Formula, Space group, System, Method, Remark, Average electron effective mass [m_e]
Mg2CaS3, Immm, -, PBEsol, -, 0.44
Pb4S2SeTe, R-3m, -, AM05, doubtful, 0.14
SnAlO3, P-31m, -, PBEsol, -, 0.31
HfSeH2, R-3m, "2D sheet, 1 layer", PBEsol, -, 1.02
Cs3KAu4, Im-3m, -, r2SCAN, -, 0.28
SrHN, I4mm, -, rev-vdW-DF2, -, 0.30
SnCs2Cl2I2, I4/mmm, -, PBEsol, -, 0.24
AlGa4AsSb4, Cm, -, TM, -, 0.04
AcLi2BS4, I-42m, -, HSE06, -, 0.43
Ca4BaTe5, C2/m, -, r2SCAN, doubtful, 0.38
silver zinc phosphate (AgZnPO4), I-4, -, PBEsol, -, 0.41
Pb4CdS5, I4/m, -, r2SCAN, -, 0.23
Al4In4Se3S5, Pm, -, HSE06, -, 0.29
MgCa2O3, P-3m1, -, LDA, -, 0.65
Li2TlCl3, Immm, -, PBEsol, -, 0.55
AlGaSb2O8, P2, -, r2SCAN, -, 0.28
AgCuGa2Te3Se, P1, -, r2SCAN, -, 0.07
hafnium trisulfide (HfS3), P21/m, -, GLLB-SC, -, 0.67
LaBi3In4O12, Pm, -, PBEsol, -, 0.97
Li2TlICl2, I-42m, -, mBEEF, doubtful, 1.52
RbBrF2, R-3m, -, LDA, -, 0.95
GaInRb2As2O, Cm, -, optB88-vdW, -, 0.14
ZnCdMgSe3, P63mc, -, r2SCAN, -, 0.14
LaH2Cl, R-3m, -, r2SCAN+D4, -, 2.53
CsClF2, Pnnm, -, r2SCAN+D3(BJ)-ATM, doubtful: it relaxed to a cell whose proportions differ from the given one's by over 8%, 3.40
β-arsenic tritelluride, R-3m, "2D sheet, 1 layer", rVV10, -, 0.07
calcite-type InBO3, R-3c, -, PBEsol, -, 0.44
Tl2S2Te, Cmc21, -, r2SCAN, -, 0.26
Cs3K2RbS6, Imm2, -, PBEsol+D3(BJ), -, 0.80
InScN2, Pmc21, -, LDA, -, 0.36
InSeF, C2/m, -, BEEF-vdW, -, 0.26
Ca3SrSe4, Imma, -, r2SCAN, -, 0.40